[Ce(HO2)3(H2O)4]+ in aqueous media, roughly bicapped square antiprismatic, singlet, ligand bound by 3 O and 3 OH, protonated at coordinated O ×3; ligand, in any protonation state: peroxide | ωB97M-V/SMD//B3LYP-D4 with no outer waters | intrinsic atomic orbital partial charge on cerium: 1.23 e | average HO2 ligand charge (IAO): -0.31 e | IAO charge per coordinated H2O (avg.): 0.18 e | max q_IAO(H): 0.431 e
[Ce(SO4)2(OH)(H2O)5]2− in water, dodecahedral, doublet, ligand bound by 2 sulfuryl O; ligand, in any protonation state: sulfate | ωB97M-V/SMD//B3LYP-D4 with no outer waters | intrinsic atomic orbital partial charge on cerium: 1.35 e | average SO4 ligand charge (IAO): -1.58 e | intrinsic atomic orbital (IAO) charge of the hydroxo ligand: -0.55 e | IAO charge per coordinated H2O (avg.): 0.07 e | max q_IAO(H): 0.415 e | integrated spin density on Ce: 1.01